Calculated properties

HSE06 predicts that the V<sub>Ga</sub><sup>×</sup> defect in Ru<sub>3</sub>GaAl<sub>2</sub> (space group Cmmm, no. 65) (vs. pure elements, 24 atoms/cell) (remark: doubtful: it includes the strain energy of another functional's geometry) has a defect formation energy of 4.7 eV.

r²SCAN gives the Ni<sub>i</sub><sup>×</sup> defect in NiCdF<sub>6</sub> (space group R-3, no. 148) (vs. pure elements, 32 atoms/cell) (remark: doubtful) a defect formation energy of -3.5 eV.

r2SCAN+SOC gives the V<sub>Se</sub><sup>×</sup> defect (site 7 of 10) in Nb<sub>3</sub>Se<sub>5</sub> (space group P1, no. 1) (in the niobium-rich limit, using a cell of 48 atoms) (remark: doubtful: it includes the strain energy of another functional's geometry) a defect formation energy of 1.6 eV.

rev-vdW-DF2 predicts that the V<sub>Ca</sub><sup>×</sup> defect in Ca<sub>2</sub>RhPt<sub>3</sub>Sn<sub>4</sub> (space group P-4m2, no. 115) (vs. pure elements, 30 atoms/cell) (remark: doubtful: it includes the strain energy of another functional's geometry) has a defect formation energy of 3.0 eV.

HSE06 gives the V<sub>Cu</sub><sup>×</sup> defect in Sc<sub>4</sub>IrNiCu<sub>2</sub> (space group R-3m, no. 166) (vs. pure elements, 32 atoms/cell) (remark: doubtful: it includes the strain energy of another functional's geometry) a defect formation energy of 0.8 eV.

PBEsol predicts that the V<sub>Mn</sub><sup>×</sup> defect in MnO<sub>2</sub> (manganese dioxide) (space group Pnnm, no. 58) (in the oxygen-rich limit, using a cell of 24 atoms) has a defect formation energy of 2.0 eV.

MACE-MPA-0 (machine-learned potential) gives the Pt<sub>Fe</sub><sup>×</sup> defect in FeCo<sub>3</sub>Pt<sub>4</sub> (space group I4/mmm, no. 139) (vs. pure elements, 32 atoms/cell) a defect formation energy of 0.6 eV.

OFR2 predicts that the Hf<sub>Ti</sub><sup>×</sup> defect in Hf<sub>3</sub>Ti<sub>2</sub>Sb<sub>3</sub> (space group P6<sub>3</sub>/mcm, no. 193) (vs. pure elements, 32 atoms/cell) (remark: doubtful: it includes the strain energy of another functional's geometry) has a defect formation energy of 0.2 eV.

AM05 predicts that the Mg<sub>Zn</sub><sup>×</sup> defect (site 2 of 3) in MgHgZn<sub>3</sub>Te<sub>5</sub> (space group Cm, no. 8) (vs. pure elements, 30 atoms/cell) (remark: doubtful: it includes the strain energy of another functional's geometry) has a defect formation energy of -0.8 eV.

BEEF-vdW gives the Mg<sub>Ge</sub><sup>×</sup> defect (site 1 of 3) in Sr<sub>2</sub>MgPd<sub>3</sub>Ge<sub>4</sub> (space group P-4m2, no. 115) (vs. pure elements, 30 atoms/cell) (remark: doubtful: it includes the strain energy of another functional's geometry) a defect formation energy of -0.2 eV.

r²SCAN gives the V<sub>Ir</sub><sup>×</sup> defect (next to 6 Ir, 4 Sc and 4 Ti) in Sc<sub>3</sub>TiIr<sub>4</sub> (space group P4/mmm, no. 123) (vs. pure elements, 32 atoms/cell) a defect formation energy of 2.1 eV.

r²SCAN gives the V<sub>Zr</sub><sup>×</sup> defect (site 1 of 3) in Zr<sub>5</sub>CN<sub>4</sub> (space group Immm, no. 71) (vs. pure elements, 30 atoms/cell) a defect formation energy of 3.0 eV.

r²SCAN gives the Ti<sub>Cu</sub><sup>×</sup> defect in Ti<sub>4</sub>CuAl (space group P4/mmm, no. 123) (vs. pure elements, 24 atoms/cell) a defect formation energy of 1.2 eV.

WC gives a neutral Ag interstitial in Ba5Ag2Sn (space group Fmmm) (32-atom cell, from the pure elements) (remark: doubtful: it includes the strain energy of another functional's geometry) a defect formation energy of 0.5 eV.

PET-OMat-S (machine-learned potential) predicts that a neutral Rh vacancy in a sheet of GeRhTe3 (30-atom cell, from the pure elements) has a defect formation energy of 2.7 eV.

PBEsol predicts that a neutral Sc vacancy in Sc4CdZnO8 (space group F-43m) (28-atom cell, from the pure elements) has a defect formation energy of 13.3 eV.

r²SCAN gives the V<sub>As</sub><sup>×</sup> defect in Y<sub>8</sub>SbAs<sub>3</sub>Te<sub>4</sub> (space group R-3m, no. 166) (vs. pure elements, 32 atoms/cell) a defect formation energy of 4.7 eV.

PET-OMat-S (machine-learned potential) gives the Sn<sub>Mg</sub><sup>×</sup> defect (site 1 of 2) in Mg<sub>2</sub>PbSnSe<sub>4</sub> (space group Pmm2, no. 25) (vs. pure elements, 32 atoms/cell) a defect formation energy of 1.6 eV.

r²SCAN gives the H<sub>i</sub><sup>×</sup> defect in HfTaTi<sub>2</sub>Se<sub>8</sub> (space group Cm, no. 8) (vs. pure elements, 36 atoms/cell) (remark: doubtful: it includes the strain energy of another functional's geometry) a defect formation energy of 1.0 eV.

r²SCAN predicts that a neutral Rh-on-Ti antisite in TiRh2Si (space group I4/mmm) (32-atom cell, from the pure elements) has a defect formation energy of 1.7 eV.

HSE06 gives the v<sub>Al</sub><sup>×</sup> defect (14-fold site) in V<sub>2</sub>Al<sub>3</sub> (space group C2/m, no. 12) (in the vanadium-rich limit, using a cell of 30 atoms) (remark: doubtful: it includes the strain energy of another functional's geometry) a defect formation energy of 2.5 eV.

HSE06 predicts that the V<sub>Ge</sub><sup>×</sup> defect (site 1 of 8) in Ge<sub>2</sub>Si (space group Cm, no. 8) (in the germanium-rich limit, using a cell of 72 atoms) (remark: doubtful: it includes the strain energy of another functional's geometry) has a defect formation energy of 3.5 eV.

PBEsol gives the Cu<sub>i</sub><sup>×</sup> defect in CsKAgSb (space group Ama2, no. 40) (vs. pure elements, 32 atoms/cell) (remark: doubtful) a defect formation energy of 1.8 eV.

PET-OMat-S (machine-learned potential) predicts that the V<sub>Co</sub><sup>×</sup> defect (site 1 of 5) in Co<sub>7</sub>Ge (space group Pmm2, no. 25) (in the germanium-rich limit, using a cell of 32 atoms) has a defect formation energy of 1.8 eV.

r2SCAN+rVV10 predicts that the Ag<sub>In</sub><sup>×</sup> defect in Au<sub>4</sub>Ag<sub>5</sub>InSn<sub>2</sub> (space group P3m1, no. 156) (vs. pure elements, 48 atoms/cell) (remark: doubtful) has a defect formation energy of -0.2 eV.

PBEsol gives the Ir<sub>Co</sub><sup>×</sup> defect (next to 4 Si) in IrCo<sub>3</sub>Si<sub>2</sub> (space group Pmc2<sub>1</sub>, no. 26) (vs. pure elements, 24 atoms/cell) a defect formation energy of 0.4 eV.

HSE06+D3(BJ) predicts that the V<sub>O</sub><sup>×</sup> defect (site 2 of 2) in alpha-CuP<sub>2</sub>O<sub>4</sub>H<sub>4</sub> (vs. pure elements, 44 atoms/cell) (remark: doubtful: it includes the strain energy of another functional's geometry) has a defect formation energy of 3.8 eV.

r2SCAN+rVV10 gives the V<sub>O</sub><sup>×</sup> defect in Sr<sub>2</sub>FeTaO<sub>6</sub> (space group Fm-3m, no. 225) (vs. pure elements, 30 atoms/cell) (remark: not the ground state; doubtful: the run may have ended in a false, metastable or unconverged electronic or spin state) a defect formation energy of 5.1 eV.

PET-OMAD-S (machine-learned potential) predicts that the V<sub>Sb</sub><sup>×</sup> defect (4-fold site) in Ca<sub>2</sub>Pd<sub>4</sub>ZnSb<sub>3</sub> (space group P-4m2, no. 115) (vs. pure elements, 30 atoms/cell) has a defect formation energy of 1.9 eV.

AM05 predicts that the Ba<sub>i</sub><sup>×</sup> defect in Ba<sub>2</sub>CaTaO<sub>6</sub> (space group C2/m, no. 12) (vs. pure elements, 30 atoms/cell) (remark: doubtful: it includes the strain energy of another functional's geometry) has a defect formation energy of 1.2 eV.

PBEsol gives the V<sub>Y</sub><sup>×</sup> defect (12-fold site) in Y<sub>5</sub>AgCu<sub>2</sub> (space group I4/mcm, no. 140) (vs. pure elements, 32 atoms/cell) a defect formation energy of 1.9 eV.

r2SCAN+D4 predicts that the Na<sub>i</sub><sup>×</sup> defect in CsNaTlBi (space group R3m, no. 160) (vs. pure elements, 32 atoms/cell) (remark: doubtful: it includes the strain energy of another functional's geometry) has a defect formation energy of 0.5 eV.